DFT results

Within r2SCAN+rVV10//rev-vdW-DF2, the reaction Si2H6* → 2 SiH3* on Cu(111) (remark: not checked against measurements; an adsorbate has partly split) is found to have an energy of reaction with all species adsorbed separately of -0.20 eV.
Within ωB97M-V//ωB97X-D3(BJ), the gas-phase dissociation TiF4(NCMe)⁺ (rearranged) → TiF3(NCMe)⁺ + F (NCMe: acetonitrile) (remark: not checked against measurements) is found to have a reaction energy for dissociation at 0 K of 1.25 eV.
Hf_{Zn} in ZnInGaO4 (R3m, #160) was studied in HSE06 + a hydrogenic model with r2SCAN's band mass (remark: spin-orbit coupling matters here, and is left out; less sure for a partly filled d or f shell; the host's gap may be too narrow), where its (2+/+) CTL above the VBM equals 2.93 eV, its (2+/+) CTL below the CBM equals 0.11 eV, its (+/0) CTL above the VBM equals 3.01 eV and its (+/0) CTL below the CBM equals 0.03 eV.
Within rev-vdW-DF2 on r2SCAN+rVV10 geometries, the reaction Si-O + H2O → Si-OH + H-O of one molecule with one Si-O bond in porous organosilicate glass (SiCOH) with two methyl groups to three Si (modelled as Si27C18O45H54) (at one 1.63 Å bond picked as typical, with the attacked Si bonded to 3 O and 1 C, and the leaving O to 2 Si at an angle of 133° to the bond) (remark: barely checked against measurements; the glass is a bond-switching model; probably about 0.2 eV too low, to judge by coupled cluster on molecules) is found to have a reaction barrier measured from the free molecule and the empty glass of 1.40 eV and a ΔE‡ relative to the molecule's lowest minimum beside the bond of 1.69 eV.
Within r2SCAN, one F atom replacing one O atom in amorphous Ga-Zn oxide (Ga:Zn atomic ratio 2:1) (fluoride-type F with nearest neighbors Ga and Zn at 1.86 and 2.16 Å, defect in the +1 state) (remark: a learned potential made the glass) is found to have a highest harmonic vibrational frequency of the defect atoms (host fixed) of 452 cm^-1 and a Bader charge on that F atom of -0.79 e.
An O atom (of a hydroxyl; neighbours In at 2.04 Å (which has 5 O), In at 2.16 Å (6 O); H at 0.984 Å; 0.98 Å from the defect) at interstitial H (charge -1; as a hydroxyl; nearest metals In at 2.6 Å, In at 2.7 Å, In at 2.9 Å, In at 2.9 Å and Ga at 3.2 Å) in amorphous mixed oxide of indium, gallium and zinc in the atomic proportions 3:2:1 was studied in LAK ΔSCF on r2SCAN geometries (remark: a learned potential made the glass; it may ionize in a larger cell; metals trap two of the electrons, and in HSE06 such forms are almost never as stable as charge +1; without the cell's charged background, about 0.2 eV higher per unit of positive charge), where its ΔBE(O 1s) relative to the O mean in the defect-free film equals 1.41 eV.
Within ωB97M-V//ωB97X-D3(BJ), the gas-phase dissociation HfCl2(NMe2)⁻ → HfCl(NMe2) + Cl⁻ (remark: not checked against measurements; the spin-orbit correction may lower a closed shell slightly too much) is found to have a reaction energy for dissociation at 0 K of 2.42 eV.
Within r2SCAN, a Zn atom (bonded to 4 O; 3.30 Å from the defect) at interstitial H (charge -1; as H on metal; nearest metals In at 1.9 Å, In at 2.0 Å, Zn at 3.1 Å, Zn at 3.3 Å and Zn at 3.5 Å) in amorphous mixed oxide of indium, gallium and zinc in the atomic proportions 2:1:2 (remark: such values missed their lab check; a learned potential made the glass; usually not the lowest form at this charge; includes a lasting rearrangement of the glass) is found to have a ⁶⁷Zn quadrupolar coupling constant C_Q of 24.0 MHz and an EFG tensor asymmetry of 0.86.
Within r2SCAN on HSE06 geometries, the Ge_{Si}-C_{O} associate in alpha-quartz SiO2 (P3_221, #154) (charge 0, spin 1, about C1 symmetry, nucleus: O with 1 Si at 1.61 Å and 1 Ge at 1.74 Å, 2.96 Å from the atom with the most spin) is found to have an oxygen-17 quadrupole coupling constant (QCC) of -6.15 MHz and a N↑ − N↓ in the atom's Voronoi cell of 0.035 electrons.
the reactant complex of the gas-phase oxidative addition RhCl(CO)2 + CH3OH → RhH(CH3O)Cl(CO)2 (singlet) was studied in r2SCAN-D4//ωB97X-D3(BJ) (remark: not checked against measurements), where its H − H(separated reactants) at 298 K equals -120.3 kJ/mol.
Within scalar-relativistic Hartree-Fock, an isolated pair of neutral He and B atoms (lowest electronic state found, relative to the separate atoms) (remark: not checked against measurements) is found to have a potential energy of interaction with the atoms 0.25 Å apart of 218.2 eV, a potential energy of interaction with the atoms 0.3 Å apart of 153.7 eV, a potential energy of interaction with the atoms 0.35 Å apart of 110.1 eV, a potential energy of interaction with the atoms 0.4 Å apart of 79.65 eV, a potential energy of interaction with the atoms 0.45 Å apart of 58.10 eV and a potential energy of interaction with the atoms 0.5 Å apart of 42.66 eV.
Within transition-state theory with Eckart tunneling on PW6B95-D3(BJ)//ωB97X-D3(BJ), the gas-phase oxygen transfer Ru(C2H5)Cp(CO) + N2O → RuO(C2H5)Cp(CO) + N2 (remark: the same calculation in ωB97M-V missed its lab check on rates; needs a change of spin, so may be far slower) is found to have a base-10 logarithm of the bimolecular rate constant in cm³ molecule⁻¹ s⁻¹ for the singlet path at 100 °C in the high-pressure limit of -30.9, a base-10 logarithm of the bimolecular rate constant in cm³ molecule⁻¹ s⁻¹ for the singlet path at 200 °C in the high-pressure limit of -27.2, a base-10 logarithm of the bimolecular rate constant in cm³ molecule⁻¹ s⁻¹ for the singlet path at 300 °C in the high-pressure limit of -24.7 and a base-10 logarithm of the bimolecular rate constant in cm³ molecule⁻¹ s⁻¹ for the singlet path at 400 °C in the high-pressure limit of -22.9.
Within HSE06, interstitial H in zinc-blende InP (F-43m) (in its lowest form at each charge) (remark: a charge isn't stable at this strain) is found to have a formation energy change ΔE_form at the VBM for defect charge -1 and a +1.5% hydrostatic change in cell volume of -7 meV, a formation energy shift for q = -1 at E_F = E_V under +2% in-plane biaxial strain on (001), energetically preferred orientation of -130 meV and a change in defect formation energy at +1% strain under uniaxial stress along [110] for charge state -1, most favorable orientation, Fermi level at the VBM of -41 meV.
Within HSE06 on r2SCAN geometries, interstitial Na at the I1 stacking fault on (0001) in InN (P6_3mc, #186) (charge state +1) (remark: not checked against measurements) is found to have a minimum segregation energy over sites in the planar fault, for the side of the polar fault on which the defect has the lower energy, negative if bound to the fault of 0.248 eV and a dopant segregation energy at the most favorable site near the fault, taken from the side of the polar fault with the lower dopant energy, negative values meaning segregation is favored of -0.005 eV.
Within PBE0-D3(BJ)//ωB97X-D3(BJ), the gas-phase dissociative electron attachment e⁻ + Fe(CO)3(NCMe) → Fe(CO)2(NCMe)⁻ + CO (NCMe: acetonitrile) (remark: not checked against measurements; the double hybrid and the other functionals disagree) is found to have a 0 K thermochemical threshold energy of 0.60 eV.
an isolated pair of neutral Cs and Re atoms (lowest electronic state found, head-on collision, by centre-of-mass energy) was studied in scalar-relativistic PBE0 (remark: not checked against measurements; lacks spin-orbit coupling, which matters here), where its closest-approach distance at 1 eV equals 2.373 Å, its closest-approach distance at 3 eV equals 2.116 Å, its closest-approach distance at 10 eV equals 1.826 Å, its closest-approach distance at 30 eV equals 1.572 Å and its closest-approach distance at 100 eV equals 1.279 Å.